Formula, System, Method, Remark, NQCC C_Q for ¹⁷O [MHz], Asymmetry ηQ of the quadrupole coupling tensor
amorphous InGaZnO4, "O atom (bonded to 1 In and 2 Ga at 1.89 to 2.13 Å), defect-free, quenched sample 6", r2SCAN, such values missed their lab check; a learned potential made the glass, -4.01, 0.48